DFT results

crystal; system; functional; remark; quadrupole coupling C_Q of ⁷¹Ga [MHz]; field-gradient asymmetry η
amorphous gallium-zinc oxide (2:1 Ga:Zn); "Ga atom (with a share of the trapped electrons; neighbours O at 1.94, 1.95 and 2.05 Å; nearest metal Zn at 2.42 Å; 4.25 Å from the defect) at interstitial H (charge -1; as a hydroxyl; nearest metals Zn at 2.6 Å, Zn at 2.6 Å, Zn at 2.6 Å, Zn at 2.7 Å and Zn at 2.7 Å)"; r²SCAN; "such values missed their lab check; a learned potential made the glass; metals trap two of the electrons, and in HSE06 such forms are almost never as stable as charge +1; includes a lasting rearrangement of the glass"; -26.9; 0.41
amorphous Ga₂O₃; Ga atom (bonded to 5 O at 1.84 to 2.24 Å), quenched, defect-free, sample ID 2; r²SCAN; "such values missed their lab check; a learned potential made the glass"; 24.8; 0.17